{"formula": "MoSi2(110) surface step SiHCl2(a) → SiHCl(a) + Cl(a) (tetragonal phase, Mo/Si-terminated)", "xc": "rev-vdW-DF2", "stretched Cl-Si bond length in the TS geometry (bond breaking) [angstrom]": 3.02, "transition-state imaginary-mode wavenumber with immobile slab atoms, sign dropped [cm-1]": 49, "Bader charge on the adsorbate in the transition state (net) [e]": -0.60, "ΔE_ZPE‡ for the forward reaction [eV]": -0.01}